Simulation summary

HSE run on intact Si–O bond near the interface between HfSiO4 and Si(001), 0.1 Å into the Si from interface 1, the upper (001) face of Si against HfSiO4, total charge 0, reaction: Si-O + HF → Si-F + H-O (remark: one path at one site in one model; an end point may not be fully relaxed; not checked against measurements) finished: energy of the initial state with respect to the neutral site plus free HF = -0.18 eV, final-state energy relative to the isolated neutral site and gas-phase HF = 1.38 eV
HSE run on GeO2/Ge(001) interface with a nearby oxygen vacancy, 2.1 Å into the amorphous GeO2 from interface 1, total charge 0, reaction: Ge-Ge + HF → Ge-F + H-Ge (remark: one path at one site in one model; the reactants have a lower arrangement; not checked against measurements) finished: energy of the initial state with respect to the neutral site plus free HF = -0.04 eV
HSE run on O vacancy near the HfO2/SiO2/Si0.5Ge0.5(001) interface (Si0.5Ge0.5 strained to Si), 0.3 Å into the Si0.5Ge0.5 from interface 1, the upper (001) face of Si0.5Ge0.5 against SiO2, total charge 0, reaction: Si-Si + HF → Si-F + H-Si (remark: one path at one site in one model; an end point may not be fully relaxed; not checked against measurements) finished: energy of the initial state with respect to the neutral site plus free HF = 0.56 eV, final-state energy relative to the isolated neutral site and gas-phase HF = -0.12 eV
HISS run on an O vacancy near the interface of SiO2 on the polar faces of GaN, 1.1 Å into the amorphous SiO2 from interface 2, the N face, (000-1), of GaN against SiO2, total charge 0, reaction: Si-Si + HF → Si-F + H-Si (remark: one path at one site in one model; not checked against measurements) finished: energy of the initial state with respect to the neutral site plus free HF = -0.32 eV, final-state energy relative to the isolated neutral site and gas-phase HF = -0.31 eV